[DFT (r2SCAN)] vacancy-compensated Y-doped ZrO2 in the antipolar Pbca structure, 6.25% Y on cation sites, 1.56% V_O on O sites, on a (111) polar-phase template at 0% epitaxial strain, in its own energetically favored orientation, one Zr30Y2O63 quasirandom configuration (remark: not checked against measurements): shortest pseudocubic lattice parameter = 5.068 Å, intermediate axis length of the pseudocubic unit cell = 5.129 Å, longest cell edge in the pseudocubic setting = 5.281 Å
[r²SCAN+rVV10] Ti-doped m-HfO2 (P21/c), 12.5 cat% Ti, on a (111) polar-phase template at -2% epitaxial strain, in its own energetically favored orientation, one Hf28Ti4O64 quasirandom configuration (remark: not checked against measurements; the monoclinic phase is strongly distorted): shortest pseudocubic lattice parameter = 4.991 Å, intermediate axis length of the pseudocubic unit cell = 5.102 Å, longest cell edge in the pseudocubic setting = 5.320 Å
[hybrid DFT (HSE06)] HfO2 in the tetragonal P42/nmc phase with 6.25% yttrium and 6.25% tantalum substitution on the cation sublattice, zero pressure, one Hf28Y2Ta2O64 SQS (remark: not checked against measurements; the tetragonal cell is distorted, and is tetragonal only on average): shortest pseudocubic lattice parameter = 5.080 Å, intermediate axis length of the pseudocubic unit cell = 5.086 Å, longest cell edge in the pseudocubic setting = 5.206 Å
[DFT (r2SCAN)] non-polar orthorhombic (Pbcn) HfO2 with N on 3.12% of the anion sites and compensating vacancies on 1.56% of the O sites, no external stress, supercell composition Hf32O61N2 (remark: not checked against measurements): shortest pseudocubic lattice parameter = 4.917 Å, intermediate axis length of the pseudocubic unit cell = 5.228 Å, longest cell edge in the pseudocubic setting = 5.731 Å
[DFT (r2SCAN)] cerium-doped Hf0.5Zr0.5O2, antipolar orthorhombic phase (Pbca), dopant concentration 6.25% of cation sites, on a (001) polar-phase template at -3% epitaxial strain, in its own energetically favored orientation, one Hf15Zr15Ce2O64 quasirandom configuration (remark: not checked against measurements): shortest pseudocubic lattice parameter = 4.926 Å, intermediate axis length of the pseudocubic unit cell = 5.127 Å, longest cell edge in the pseudocubic setting = 5.315 Å
[DFT-LDA] tetragonal (P42/nmc) Hf0.5Zr0.5O2 with Gd on 12.5% of the cation sites and compensating vacancies on 3.12% of the O sites, clamped to the polar phase's (111) plane at -2% biaxial strain, in its own lowest orientation, one quasi-random Hf14Zr14Gd4O62 cell (remark: not checked against measurements; the tetragonal cell is distorted, and is tetragonal only on average; nearer to cubic than to tetragonal): shortest pseudocubic lattice parameter = 5.049 Å, intermediate axis length of the pseudocubic unit cell = 5.067 Å, longest cell edge in the pseudocubic setting = 5.079 Å
[DFT (r2SCAN)] monoclinic (P21/c) HfO2 with La on 6.25% of the cation sites and F on 3.12% of the anion sites, stress-free, one quasi-random Hf30La2O62F2 cell (remark: not checked against measurements): shortest pseudocubic lattice parameter = 5.174 Å, intermediate axis length of the pseudocubic unit cell = 5.206 Å, longest cell edge in the pseudocubic setting = 5.345 Å
[DFT (r2SCAN)] monoclinic (P21/c) ZrO2 with Si on 6.25% of the cation sites, with the dopants filling adjacent cation planes in turn, normal to the polar phase's b axis, stress-free, Zr30Si2O64 cell (remark: not checked against measurements; the monoclinic phase is strongly distorted): shortest pseudocubic lattice parameter = 5.131 Å, intermediate axis length of the pseudocubic unit cell = 5.150 Å, longest cell edge in the pseudocubic setting = 5.373 Å
[DFT (PBEsol)] monoclinic ZrO2 of space group P21/c doped with Y (3.12% of cation sites) and Ga (3.12% of cation sites), compensated by vacancies on 1.56% of O sites, zero pressure, one Zr30YGaO63 SQS (remark: not checked against measurements): shortest pseudocubic lattice parameter = 5.138 Å, intermediate axis length of the pseudocubic unit cell = 5.203 Å, longest cell edge in the pseudocubic setting = 5.306 Å
[hybrid DFT (HSE06)] Hf0.5Zr0.5O2 in the tetragonal P42/nmc phase with 25% germanium substitution on the cation sublattice, zero pressure, one Hf12Zr12Ge8O64 SQS (remark: not checked against measurements; the tetragonal cell is distorted, and is tetragonal only on average): shortest pseudocubic lattice parameter = 4.961 Å, intermediate axis length of the pseudocubic unit cell = 5.019 Å, longest cell edge in the pseudocubic setting = 5.303 Å
[DFT-LDA] tetragonal (P42/nmc) Hf0.5Zr0.5O2 with Be on 3.12% of the cation sites and compensating vacancies on 1.56% of the O sites, clamped to the polar phase's (111) plane at +2% biaxial strain, in its own lowest orientation, one quasi-random Zr16Hf15BeO63 cell (remark: not checked against measurements; the tetragonal cell is distorted, and is tetragonal only on average): shortest pseudocubic lattice parameter = 5.032 Å, intermediate axis length of the pseudocubic unit cell = 5.082 Å, longest cell edge in the pseudocubic setting = 5.133 Å
[DFT (PBEsol)] silicon-doped HfO2, orthorhombic, space group Pbcn (No. 60), 6.25% cation-site doping, on a (001) polar-phase template at -3% epitaxial strain, in its own energetically favored orientation, one Hf30Si2O64 quasirandom configuration (remark: not checked against measurements): shortest pseudocubic lattice parameter = 4.838 Å, intermediate axis length of the pseudocubic unit cell = 5.107 Å, longest cell edge in the pseudocubic setting = 5.672 Å
[DFT (PBEsol)] Lu-doped m-HfO2 (P21/c), 6.25 cat% Lu, with 1.56% compensating O vacancies, on a (001) polar-phase template at 0% epitaxial strain, in its own energetically favored orientation, one Hf30Lu2O63 quasirandom configuration (remark: not checked against measurements): shortest pseudocubic lattice parameter = 5.028 Å, intermediate axis length of the pseudocubic unit cell = 5.236 Å, longest cell edge in the pseudocubic setting = 5.273 Å
[r²SCAN+rVV10] HfO2 (Pca2₁) doped with Ce at 6.25% of the cation sublattice, on a (111) polar-phase template at 0% epitaxial strain, in its own energetically favored orientation, one Hf30Ce2O64 quasirandom configuration (remark: not checked against measurements): shortest pseudocubic lattice parameter = 5.051 Å, intermediate axis length of the pseudocubic unit cell = 5.077 Å, longest cell edge in the pseudocubic setting = 5.248 Å
[hybrid DFT (HSE06)] P42/nmc HfO2 containing 3.12 cation% La, 3.12 cation% Gd and compensating vacancies on 1.56% of O sites, zero pressure, one Hf30LaGdO63 SQS (remark: not checked against measurements; the tetragonal cell is distorted, and is tetragonal only on average): shortest pseudocubic lattice parameter = 5.104 Å, intermediate axis length of the pseudocubic unit cell = 5.108 Å, longest cell edge in the pseudocubic setting = 5.192 Å
[DFT (PBEsol)] monoclinic (P21/c) ZrO2 with Ba on 3.12% of the cation sites and compensating vacancies on 1.56% of the O sites, clamped to the polar phase's (111) plane at +1% biaxial strain, in its own lowest orientation, one quasi-random Zr31BaO63 cell (remark: not checked against measurements): shortest pseudocubic lattice parameter = 4.950 Å, intermediate axis length of the pseudocubic unit cell = 5.116 Å, longest cell edge in the pseudocubic setting = 5.321 Å
[DFT (PBEsol)] La-Nb co-doped m-HfO2 (P21/c), 12.5 cat% La and 12.5 cat% Nb, zero pressure, one Hf24La4Nb4O64 SQS (remark: not checked against measurements): shortest pseudocubic lattice parameter = 5.157 Å, intermediate axis length of the pseudocubic unit cell = 5.246 Å, longest cell edge in the pseudocubic setting = 5.315 Å
[hybrid DFT (HSE06)] Nd-doped m-Hf0.5Zr0.5O2 (P21/c), 12.5 cat% Nd, with 3.12% compensating O vacancies, zero pressure, one Hf14Zr14Nd4O62 SQS (remark: not checked against measurements): shortest pseudocubic lattice parameter = 5.202 Å, intermediate axis length of the pseudocubic unit cell = 5.236 Å, longest cell edge in the pseudocubic setting = 5.354 Å
[r²SCAN+rVV10] HfO2, non-polar orthorhombic phase (Pbcn), W on 6.25% and compensating vacancies on 3.12% of cation sites, zero pressure, one Hf29W2O64 SQS (remark: not checked against measurements): shortest pseudocubic lattice parameter = 4.942 Å, intermediate axis length of the pseudocubic unit cell = 5.141 Å, longest cell edge in the pseudocubic setting = 5.599 Å
[DFT (r2SCAN)] charge-compensated Zn-doped tetragonal Hf0.5Zr0.5O2 (P42/nmc) with Zn on 9.38% of cation sites and vacancies on 4.69% of O sites, zero pressure, one Zr15Hf14Zn3O61 SQS (remark: not checked against measurements; the tetragonal cell is distorted, and is tetragonal only on average): shortest pseudocubic lattice parameter = 5.077 Å, intermediate axis length of the pseudocubic unit cell = 5.123 Å, longest cell edge in the pseudocubic setting = 5.140 Å
[DFT (r2SCAN)] antipolar orthorhombic (Pbca) ZrO2 with La on 3.12% of the cation sites, Y on 3.12% of the cation sites and compensating vacancies on 1.56% of the O sites, stress-free, one quasi-random Zr30LaYO63 cell (remark: not checked against measurements): shortest pseudocubic lattice parameter = 5.063 Å, intermediate axis length of the pseudocubic unit cell = 5.132 Å, longest cell edge in the pseudocubic setting = 5.289 Å
[DFT-LDA] tetragonal (P42/nmc) HfO2 with Al on 12.5% of the cation sites and compensating vacancies on 3.12% of the O sites, clamped to the polar phase's (111) plane at 0% biaxial strain, in its own lowest orientation, one quasi-random Hf28Al4O62 cell (remark: not checked against measurements; the tetragonal cell is distorted, and is tetragonal only on average): shortest pseudocubic lattice parameter = 4.983 Å, intermediate axis length of the pseudocubic unit cell = 5.029 Å, longest cell edge in the pseudocubic setting = 5.116 Å
[DFT (r2SCAN)] polar orthorhombic (Pca21) Hf0.5Zr0.5O2, clamped to the polar phase's (001) plane at +3% biaxial strain, in its own lowest orientation, one quasi-random Hf16Zr16O64 cell (remark: not checked against measurements): shortest pseudocubic lattice parameter = 4.968 Å, intermediate axis length of the pseudocubic unit cell = 5.202 Å, longest cell edge in the pseudocubic setting = 5.425 Å
[r²SCAN+rVV10] ZrO2 in the tetragonal P42/nmc phase with 12.5% titanium substitution on the cation sublattice, on a (001) polar-phase template at -2% epitaxial strain, in its own energetically favored orientation, one Zr28Ti4O64 quasirandom configuration (remark: not checked against measurements): shortest pseudocubic lattice parameter = 4.916 Å, intermediate axis length of the pseudocubic unit cell = 5.126 Å, longest cell edge in the pseudocubic setting = 5.155 Å
[DFT (PBEsol)] monoclinic HfO2 of space group P21/c doped with Y (12.5% of cation sites) and Ti (6.25% of cation sites), compensated by vacancies on 3.12% of O sites, zero pressure, one Hf26Y4Ti2O62 SQS (remark: not checked against measurements): shortest pseudocubic lattice parameter = 5.144 Å, intermediate axis length of the pseudocubic unit cell = 5.197 Å, longest cell edge in the pseudocubic setting = 5.272 Å
[r²SCAN+rVV10] polar orthorhombic (Pca21) HfO2 with Ba on 3.12% of the cation sites and compensating vacancies on 1.56% of the O sites, clamped to the polar phase's (001) plane at +3% biaxial strain, in its own lowest orientation, one quasi-random Hf31BaO63 cell (remark: not checked against measurements): shortest pseudocubic lattice parameter = 4.944 Å, intermediate axis length of the pseudocubic unit cell = 5.170 Å, longest cell edge in the pseudocubic setting = 5.410 Å
[hybrid DFT (HSE06)] Sc-doped m-Hf0.5Zr0.5O2 (P21/c), 12.5 cat% Sc, with 3.12% compensating O vacancies, zero pressure, one Hf14Zr14Sc4O62 SQS (remark: not checked against measurements): shortest pseudocubic lattice parameter = 5.153 Å, intermediate axis length of the pseudocubic unit cell = 5.169 Å, longest cell edge in the pseudocubic setting = 5.304 Å
[r²SCAN+rVV10] polar orthorhombic (Pca21) ZrO2 with Sr on 3.12% of the cation sites and compensating vacancies on 1.56% of the O sites, clamped to the polar phase's (001) plane at +1% biaxial strain, in its own lowest orientation, one quasi-random Zr31SrO63 cell (remark: not checked against measurements): shortest pseudocubic lattice parameter = 5.044 Å, intermediate axis length of the pseudocubic unit cell = 5.117 Å, longest cell edge in the pseudocubic setting = 5.334 Å
[DFT (PBEsol)] vacancy-compensated Ca-doped ZrO2 in the antipolar Pbca structure, 3.12% Ca on cation sites, 1.56% V_O on O sites, on a (001) polar-phase template at -1% epitaxial strain, in its own energetically favored orientation, one Zr31CaO63 quasirandom configuration (remark: not checked against measurements): shortest pseudocubic lattice parameter = 5.004 Å, intermediate axis length of the pseudocubic unit cell = 5.118 Å, longest cell edge in the pseudocubic setting = 5.206 Å
[DFT (r2SCAN)] vacancy-compensated Bi-doped Hf0.5Zr0.5O2 in the antipolar Pbca structure, 12.5% Bi on cation sites, 3.12% V_O on O sites, zero pressure, one Hf14Zr14Bi4O62 SQS (remark: not checked against measurements): shortest pseudocubic lattice parameter = 5.081 Å, intermediate axis length of the pseudocubic unit cell = 5.155 Å, longest cell edge in the pseudocubic setting = 5.290 Å
[DFT (PBEsol)] monoclinic P21/c phase of HfO2 with 1.56% uncompensated vacancies on the O sublattice, in its most stable orientation for a coherent match to the (111) plane of the polar polymorph under 0% biaxial strain, Hf32O63 supercell (remark: not checked against measurements; the monoclinic phase is strongly distorted): shortest pseudocubic lattice parameter = 5.049 Å, intermediate axis length of the pseudocubic unit cell = 5.161 Å, longest cell edge in the pseudocubic setting = 5.381 Å
[r²SCAN+rVV10] charge-compensated Co-doped tetragonal ZrO2 (P42/nmc) with Co on 6.25% of cation sites and vacancies on 3.12% of O sites, zero pressure, one Zr30Co2O62 SQS (remark: not checked against measurements): shortest pseudocubic lattice parameter = 5.077 Å, intermediate axis length of the pseudocubic unit cell = 5.082 Å, longest cell edge in the pseudocubic setting = 5.165 Å